Simulation summary

Rh5Ge3 (Pbam, No. 55), crystal structure from r2SCAN, cell edges c, a, b in order of increasing length by r2SCAN => areal ballistic conductance for transport normal to the (111) plane 0.412 ×10¹⁵ S/m²
HfSb (Cmcm, No. 63), crystal structure from r²SCAN, cell edges a, b, c in order of increasing length by HSE06 => areal ballistic conductance for transport normal to the (001) plane 0.271 ×10¹⁵ S/m², areal ballistic conductance for transport normal to the (100) plane 0.282 ×10¹⁵ S/m², areal ballistic conductance for transport normal to the (010) plane 0.240 ×10¹⁵ S/m², areal ballistic conductance for transport normal to the (110) plane 0.274 ×10¹⁵ S/m², areal ballistic conductance for transport normal to the (101) plane 0.279 ×10¹⁵ S/m², areal ballistic conductance for transport normal to the (011) plane 0.260 ×10¹⁵ S/m²
SrAu2Sn2 (P4/nmm), r2SCAN structure by r2SCAN + SOC => areal ballistic conductance for transport normal to the (001) plane 0.318 ×10¹⁵ S/m², areal ballistic conductance for transport normal to the (100) plane 0.504 ×10¹⁵ S/m², areal ballistic conductance for transport normal to the (110) plane 0.493 ×10¹⁵ S/m², areal ballistic conductance for transport normal to the (101) plane 0.492 ×10¹⁵ S/m², areal ballistic conductance for transport normal to the (111) plane 0.486 ×10¹⁵ S/m²
CrB-type HfAl (Cmcm, No. 63) by HSE06 (remark: not checked against measurements) => areal ballistic conductance for transport normal to the (001) plane 0.427 ×10¹⁵ S/m², areal ballistic conductance for transport normal to the (100) plane 0.822 ×10¹⁵ S/m², areal ballistic conductance for transport normal to the (010) plane 0.392 ×10¹⁵ S/m², areal ballistic conductance for transport normal to the (110) plane 0.803 ×10¹⁵ S/m², areal ballistic conductance for transport normal to the (101) plane 0.736 ×10¹⁵ S/m², areal ballistic conductance for transport normal to the (011) plane 0.422 ×10¹⁵ S/m²